Computed values

According to HSE06 ΔSCF on r2SCAN geometries, an In atom (neighbours O at 2.20, 2.22, 2.29, 2.31 and 2.38 Å; H at 1.90 Å; nearest metal Ga at 3.31 Å; 1.9 Å from the defect) at an O vacancy holding one H (charge +1; as H on metal; the missing O was bonded to 4 In; nearest metals In at 2.2 Å, In at 2.2 Å, In at 2.4 Å, In at 2.6 Å and In at 3.6 Å) in amorphous In-Ga oxide (In:Ga = 2:1) (remark: not checked against measurements; a learned potential made the glass; without the cell's charged background, about 0.2 eV higher per unit of positive charge) has an indium 3d core-level binding energy minus its mean value in the film without defects of 0.55 eV.
According to PBEsol ΔSCF on HSE06 geometries, an In atom (bonded to 6 O at 2.14 to 2.37 Å; 2.9 Å from the defect's centre; 2.0 Å into the amorphous In3GaZn2O8 from the interface) at an O vacancy with added H (charge +3; 1.1 Å into the amorphous In3GaZn2O8 from the interface) in a stack of amorphous HfO2 on amorphous In3GaZn2O8 (remark: atoms' shifts narrowly missed their lab check; one small model of the interface; includes a wider rearrangement of the stack; atoms move off their sites; the passivant doesn't stay bonded at the defect) has an In 3d chemical shift relative to the same atom in the absence of the defect of 0.63 eV, an initial-state contribution to the In 3d core-level shift relative to the same atom without the defect of 0.66 eV and a final-state contribution to the In 3d core-level shift relative to the same atom without the defect of -0.03 eV.
According to HSE06 ΔSCF on r2SCAN geometries, an In atom (neighbours O at 2.05, 2.07, 2.09 and 2.11 Å; nearest metal Zn at 2.83 Å; 2.69 Å from the defect) at interstitial H (charge +1; as a hydroxyl; nearest metals Ga at 2.3 Å, In at 2.6 Å, In at 2.7 Å, In at 2.9 Å and In at 2.9 Å) in a-In–Ga–Zn–O with cation ratio In:Ga:Zn = 2:3:1 (remark: not checked against measurements; a learned potential made the glass; without the cell's charged background, about 0.2 eV higher per unit of positive charge) has an indium 3d core-level binding energy minus its mean value in the film without defects of 0.07 eV.
At the r2SCAN ΔSCF level, an In atom (neighbours O at 2.10, 2.12, 2.14, 2.22, 2.24 and 2.32 Å; nearest metal In at 3.07 Å; 2.73 Å from the defect) at interstitial H (charge +1; as a hydroxyl; nearest metals Zn at 2.4 Å, Ga at 2.4 Å, In at 2.6 Å, In at 2.6 Å and In at 2.7 Å) in a-In–Ga–Zn–O with cation ratio In:Ga:Zn = 1:2:1 (remark: not checked against measurements; a learned potential made the glass; without the cell's charged background, about 0.2 eV higher per unit of positive charge) shows an indium 3d core-level binding energy minus its mean value in the film without defects of 0.13 eV.
At the HSE06 ΔSCF on r2SCAN geometries level, an In atom (neighbours O at 2.05, 2.07, 2.09, 2.18 and 2.42 Å; nearest metal In at 3.17 Å; 3.77 Å from the defect) at interstitial H (charge +1; as a hydroxyl; nearest metals In at 2.8 Å, Zn at 2.8 Å, In at 2.9 Å, Ga at 3.4 Å and In at 3.7 Å) in a-In–Ga–Zn–O with cation ratio In:Ga:Zn = 10:1:1 (remark: not checked against measurements; a learned potential made the glass; includes a lasting rearrangement of the glass; without the cell's charged background, about 0.2 eV higher per unit of positive charge) shows an indium 3d core-level binding energy minus its mean value in the film without defects of -0.05 eV.
At the r2SCAN ΔSCF level, an In atom (neighbours O at 2.08, 2.11, 2.14, 2.17 and 2.21 Å; nearest metal Zn at 3.00 Å; 2.44 Å from the defect) at an O vacancy (charge +2; the missing O was bonded to 3 In and 1 Zn; nearest metals Zn at 2.2 Å, In at 2.4 Å, In at 2.5 Å, In at 2.6 Å and In at 3.0 Å) in a-In–Ga–Zn–O with cation ratio In:Ga:Zn = 5:1:3 (remark: not checked against measurements; a learned potential made the glass; without the cell's charged background, about 0.2 eV higher per unit of positive charge) shows an indium 3d core-level binding energy minus its mean value in the film without defects of 0.54 eV.
At the HSE06 ΔSCF on r2SCAN geometries level, an In atom (neighbours O at 2.08, 2.10, 2.14, 2.27 and 2.36 Å; nearest metal Zn at 3.00 Å) in amorphous In-Ga-Zn oxide (In:Ga:Zn = 1:3:6) (defect-free, quenched sample 6) (remark: not checked against measurements; a learned potential made the glass) shows an indium 3d core-level binding energy minus its mean value in the film without defects of 0.44 eV.
At the PBEsol ΔSCF on HSE06 geometries level, an In atom (bonded to 4 O at 2.02 to 2.08 Å; 2.1 Å from the defect's centre; 3.7 Å into the amorphous In2O3 from the interface) at an O vacancy with added 2 H (charge +4; 5.2 Å into the amorphous In2O3 from the interface) in a stack of amorphous HfO2 on amorphous In2O3 (remark: atoms' shifts narrowly missed their lab check; one small model of the interface; includes a wider rearrangement of the stack; an unsure alignment; the passivant doesn't stay bonded at the defect) shows an In 3d chemical shift relative to the same atom in the absence of the defect of 0.29 eV, an initial-state contribution to the In 3d core-level shift relative to the same atom without the defect of 0.32 eV and a final-state contribution to the In 3d core-level shift relative to the same atom without the defect of -0.03 eV.
At the HSE06 ΔSCF on r2SCAN geometries level, an In atom (with a share of the trapped electrons; neighbours O at 2.27, 2.29, 2.31 and 2.42 Å; nearest metal Ga at 2.85 Å; 1.67 Å from the defect) at an O vacancy holding one H (charge -1; as H on metal; the missing O was bonded to 1 In, 1 Ga and 1 Zn; nearest metals In at 1.7 Å, Ga at 1.8 Å, Ga at 2.7 Å, Ga at 3.1 Å and In at 3.7 Å) in a-In–Ga–Zn–O with cation ratio In:Ga:Zn = 3:2:1 (remark: not checked against measurements; a learned potential made the glass; metals trap two of the electrons, and in HSE06 such forms are almost never as stable as charge +1; includes a lasting rearrangement of the glass; without the cell's charged background, about 0.2 eV higher per unit of positive charge) shows an indium 3d core-level binding energy minus its mean value in the film without defects of -0.17 eV.
According to LAK ΔSCF on r2SCAN geometries, an In atom (with a share of the trapped electrons; neighbours O at 2.13, 2.16 and 2.18 Å; nearest metal Zn at 2.53 Å; 2.2 Å from the defect) at an O vacancy holding one H (charge -1; as H on metal; the missing O was bonded to 2 In and 2 Zn; nearest metals Zn at 2.1 Å, In at 2.2 Å, In at 2.3 Å, Zn at 2.8 Å and Zn at 3.0 Å) in In-Zn-O in the amorphous phase (In:Zn at. ratio 1:3) (remark: not checked against measurements; a learned potential made the glass; it may ionize in a larger cell; metals trap two of the electrons, and in HSE06 such forms are almost never as stable as charge +1; without the cell's charged background, about 0.2 eV higher per unit of positive charge) has an indium 3d core-level binding energy minus its mean value in the film without defects of -0.44 eV.
At the LAK ΔSCF on r2SCAN geometries level, an In atom (with a share of the trapped electrons; neighbours O at 2.11, 2.25, 2.31 and 2.43 Å; nearest metal In at 2.78 Å; 1.88 Å from the defect) at an O vacancy (charge 0; the missing O was bonded to 3 In; nearest metals In at 1.9 Å, In at 2.0 Å, In at 2.5 Å, Zn at 3.0 Å and Zn at 3.1 Å) in amorphous In-Zn oxide (In:Zn = 2:1) (remark: not checked against measurements; a learned potential made the glass) shows an indium 3d core-level binding energy minus its mean value in the film without defects of -0.03 eV.
At the r2SCAN ΔSCF level, an In atom (with a share of the trapped electrons; neighbours O at 2.13, 2.18, 2.22, 2.25 and 2.62 Å; nearest metal Zn at 2.74 Å; 1.96 Å from the defect) at an O vacancy (charge 0; the missing O was bonded to 3 In and 1 Zn; nearest metals Zn at 1.6 Å, In at 2.0 Å, In at 2.0 Å, In at 2.9 Å and In at 3.1 Å) in amorphous In-Zn oxide (In:Zn = 1:1) (remark: not checked against measurements; a learned potential made the glass) shows an indium 3d core-level binding energy minus its mean value in the film without defects of -0.13 eV.
According to r2SCAN ΔSCF, In on Zn's site next to interstitial H in zinc-blende ZnSe [F-43m] (charge 0, atom: In with 1 H at 1.81 Å and 4 Se at 2.63 to 2.84 Å, part of the defect) (remark: such values missed their lab check, which had only other elements) has an In 3d core-level shift with respect to In_Zn in the +1 charge state of -1.05 eV, an initial-state component of the In 3d XPS chemical shift, referenced to indium substituting for zinc in the +1 charge state of -1.04 eV and a final-state screening term in ΔEB(In 3d) relative to In_Zn(q = +1) of -0.01 eV.
According to LAK ΔSCF on r2SCAN geometries, an In atom (with a share of the trapped electrons; neighbours O at 2.10, 2.28 and 2.30 Å; nearest metal Zn at 2.63 Å; 2.08 Å from the defect) at an O vacancy holding one H (charge -1; as H on metal; the missing O was bonded to 2 In and 2 Zn; nearest metals Zn at 1.8 Å, Zn at 2.0 Å, In at 2.1 Å, In at 2.6 Å and Zn at 3.8 Å) in InGaZnO4 (amorphous) (remark: not checked against measurements; a learned potential made the glass; it may ionize in a larger cell; metals trap two of the electrons, and in HSE06 such forms are almost never as stable as charge +1; without the cell's charged background, about 0.2 eV higher per unit of positive charge) has an indium 3d core-level binding energy minus its mean value in the film without defects of -0.70 eV.
According to LAK ΔSCF on r2SCAN geometries, an In atom (with a share of the trapped electrons; neighbours O at 2.21, 2.21, 2.24 and 2.50 Å; H at 2.03 Å; nearest metal Ga at 2.71 Å; 1.71 Å from the defect) at an O vacancy with one H 2.1 Å away (charge -1; as H on metal; the missing O was bonded to 1 In and 2 Ga; the metals nearest to the vacant site are Ga at 1.4 Å, In at 1.7 Å, Ga at 2.5 Å, Ga at 3.4 Å and Ga at 3.4 Å) in In-Ga-O in the amorphous phase (In:Ga at. ratio 1:1) (remark: not checked against measurements; a learned potential made the glass; the structure isn't a minimum in HSE06; metals trap two of the electrons, and in HSE06 such forms are almost never as stable as charge +1; without the cell's charged background, about 0.2 eV higher per unit of positive charge) has an indium 3d core-level binding energy minus its mean value in the film without defects of -0.33 eV.
According to LAK ΔSCF on r2SCAN geometries, an In atom (with a share of the trapped electrons; neighbours O at 2.10, 2.14 and 2.34 Å; H at 2.43 Å; nearest metal Ga at 2.48 Å; 1.84 Å from the defect) at an O vacancy holding one H (charge -1; as H on metal; the missing O was bonded to 1 In and 2 Ga; nearest metals In at 1.8 Å, Ga at 2.0 Å, Ga at 2.2 Å, Ga at 3.3 Å and Ga at 3.5 Å) in In-Ga-O in the amorphous phase (In:Ga at. ratio 1:5) (remark: not checked against measurements; a learned potential made the glass; metals trap two of the electrons, and in HSE06 such forms are almost never as stable as charge +1; without the cell's charged background, about 0.2 eV higher per unit of positive charge) has an indium 3d core-level binding energy minus its mean value in the film without defects of 0.02 eV.
According to HSE06 ΔSCF on r2SCAN geometries, an In atom (neighbours O at 2.07, 2.20, 2.25 and 2.36 Å; H at 1.76 Å; nearest metal In at 3.29 Å; 1.76 Å from the defect) at an O vacancy holding two H (charge 0; as two H on metals; the missing O was bonded to 3 In and 1 Zn; nearest metals In at 2.0 Å, Zn at 2.3 Å, In at 2.5 Å, In at 2.5 Å and Zn at 2.6 Å) in a-In–Ga–Zn–O with cation ratio In:Ga:Zn = 2:1:3 (remark: not checked against measurements; a learned potential made the glass) has an indium 3d core-level binding energy minus its mean value in the film without defects of 0.27 eV.
According to r2SCAN ΔSCF, an In atom (with a share of the trapped electrons; neighbours O at 2.05, 2.14, 2.26 and 2.26 Å; nearest metal In at 3.01 Å; 1.89 Å from the defect) at an O vacancy (charge 0; the missing O was bonded to 3 In; nearest metals In at 1.7 Å, In at 1.9 Å, In at 2.0 Å, In at 3.6 Å and Zn at 3.7 Å) in a-In–Ga–Zn–O with cation ratio In:Ga:Zn = 3:1:1 (remark: not checked against measurements; a learned potential made the glass) has an indium 3d core-level binding energy minus its mean value in the film without defects of -0.04 eV.
According to HSE06 ΔSCF on r2SCAN geometries, the nearest metal to an H on metal at an O vacancy holding one H (charge +1) in amorphous In-Ga-Zn oxide (In:Ga:Zn = 2:1:1) (remark: not checked against measurements; a learned potential made the glass; without the cell's charged background, about 0.2 eV higher per unit of positive charge; some sites include a lasting rearrangement of the glass) has an In 3d core-level shift (CLS) averaged over 9 In sites and referenced to the mean In binding energy in the defect-free film of 0.14 eV, a minimum In 3d core-level shift (CLS) across 9 In sites, referenced to the mean In binding energy in the defect-free film of -0.27 eV, an Eb(In 3d, highest of 9 In sites) − Eb(In 3d, defect-free film mean) of 0.37 eV, an average In 3d binding energy of the 6 sites bonded to 4 O and 1 H minus the average for In in the defect-free film of 0.18 eV, an average In 3d binding energy of the 3 sites bonded to 5 O and 1 H minus the average for In in the defect-free film of 0.06 eV and a Zn 2p core-level shift (CLS) averaged over 7 Zn sites and referenced to the mean Zn binding energy in the defect-free film of 0.43 eV.
At the HSE06 ΔSCF on r2SCAN geometries level, an In atom (neighbours O at 2.05, 2.10, 2.11, 2.12 and 2.32 Å; nearest metal In at 3.08 Å; 2.45 Å from the defect) at an O vacancy (charge +2; the missing O was bonded to 2 In and 1 Ga; nearest metals Ga at 2.3 Å, In at 2.5 Å, In at 2.5 Å, Ga at 2.6 Å and In at 2.9 Å) in In-Ga-O in the amorphous phase (In:Ga at. ratio 3:1) (remark: not checked against measurements; a learned potential made the glass; without the cell's charged background, about 0.2 eV higher per unit of positive charge) shows an indium 3d core-level binding energy minus its mean value in the film without defects of 0.84 eV.
According to LAK ΔSCF on r2SCAN geometries, an In atom (neighbours O at 2.12, 2.17, 2.18 and 2.20 Å; H at 1.86 Å; nearest metal Zn at 3.17 Å; 1.86 Å from the defect) at an O vacancy with one H 2.0 Å away (charge -1; as H on metal; the missing O was bonded to 1 In, 1 Ga and 1 Zn; the metals nearest to the vacant site are Zn at 1.6 Å, Ga at 1.7 Å, In at 2.3 Å, Zn at 3.4 Å and In at 3.4 Å) in a-In–Ga–Zn–O with cation ratio In:Ga:Zn = 5:1:6 (remark: not checked against measurements; a learned potential made the glass; it may ionize in a larger cell; metals trap two of the electrons, and in HSE06 such forms are almost never as stable as charge +1; without the cell's charged background, about 0.2 eV higher per unit of positive charge) has an indium 3d core-level binding energy minus its mean value in the film without defects of -0.04 eV.
At the PBEsol ΔSCF on HSE06 geometries level, an In atom (bonded to 1 H at 1.91 Å and 5 O at 2.08 to 2.37 Å; bonded to the added H; 2.6 Å into the amorphous InGaZnO4 from the interface) at an O vacancy with added H (charge +1; 1.0 Å into the amorphous InGaZnO4 from the interface) in a stack of SiO2 on InGaZnO4 (both amorphous, model 2) (remark: atoms' shifts narrowly missed their lab check; one small model of the interface; includes a wider rearrangement of the stack) shows an In 3d chemical shift relative to the same atom in the absence of the defect of 0.38 eV, an initial-state contribution to the In 3d core-level shift relative to the same atom without the defect of 0.55 eV and a final-state contribution to the In 3d core-level shift relative to the same atom without the defect of -0.17 eV.
At the r2SCAN ΔSCF level, an In atom (with a share of the trapped electrons; neighbours O at 2.05, 2.12 and 2.18 Å; nearest metal In at 2.81 Å; 3.8 Å from the defect) at interstitial H (charge -1; as a hydroxyl; nearest metals In at 2.6 Å, In at 2.6 Å, In at 2.7 Å, Ga at 3.1 Å and In at 3.1 Å) in amorphous In-Ga-Zn oxide (In:Ga:Zn = 4:1:1) (remark: not checked against measurements; a learned potential made the glass; metals trap two of the electrons, and in HSE06 such forms are almost never as stable as charge +1; includes a lasting rearrangement of the glass; without the cell's charged background, about 0.2 eV higher per unit of positive charge) shows an indium 3d core-level binding energy minus its mean value in the film without defects of 0.06 eV.
At the HSE06 ΔSCF on r2SCAN geometries level, Ru on the Ga site in CuAu-type InGaAs2 (In and Ga in alternate (001) planes (the real alloy is mostly random), charge +1, atom: In with 4 As at 2.62 to 2.67 Å, 4.2 Å from the defect) (remark: such values missed their lab check, which had only other elements; one k-point can split like atoms by about 0.3 eV) shows an In 3d core-level shift (CLS) referenced to the ideal bulk crystal of 0.16 eV.
At the LAK ΔSCF on r2SCAN geometries level, an In atom (with a share of the trapped electrons; neighbours O at 2.14, 2.16, 2.17 and 2.18 Å; nearest metal In at 3.05 Å; 5.47 Å from the defect) at interstitial H (charge -1; as a hydroxyl; nearest metals In at 2.6 Å, In at 2.7 Å, In at 2.7 Å, In at 3.0 Å and In at 3.1 Å) in In-Zn-O in the amorphous phase (In:Zn at. ratio 5:1) (remark: not checked against measurements; a learned potential made the glass; it may ionize in a larger cell; metals trap two of the electrons, and in HSE06 such forms are almost never as stable as charge +1; includes a lasting rearrangement of the glass; without the cell's charged background, about 0.2 eV higher per unit of positive charge) shows an indium 3d core-level binding energy minus its mean value in the film without defects of -0.55 eV.